- amorphous InGaZnO4 of low density (5.53 g/cm³), O atom (bonded to 1 In, 1 Ga and 2 Zn; 2.99 Å from the defect) at interstitial H (charge -1; as H on metal; nearest metals Ga at 1.6 Å, Zn at 2.0 Å, Ga at 2.6 Å, Zn at 3.1 Å and In at 3.2 Å): HSE06 on r²SCAN geometries (remark: such values missed their lab check; a learned potential made the glass; usually not the lowest form at this charge; the sign means little, as η is near 1) ¹⁷O quadrupole coupling C_Q (eQV_zz/h) 3.42 MHz